First-principles data

crystal & system & method & remark & Arrhenius activation energy of the reaction from the adsorbed state at 250 °C [eV] & log10 of the first-order rate constant for reaction of the adsorbed species, in s⁻¹, at 250 °C & common logarithm of the rate coefficient for the reverse process (per second) at 250 °C & log10 of the reaction probability at 250 °C \\
\hline
Si(100)-(2×1), with one H on each dimer atom & reaction Mo(MeCp)(CO)2(NO) → Mo(MeCp)(CO)(NO)* + CO (Mo(MeCp)(CO)2(NO) = dicarbonyl(methylcyclopentadienyl)(nitrosyl)molybdenum), 1.18 nm² cell, gas at 10 Pa & transition-state theory on rev-vdW-DF2//r2SCAN+rVV10 & this method missed its lab check on sticking probabilities & 1.47 & -1.4 & 4.5 & -15.1 \\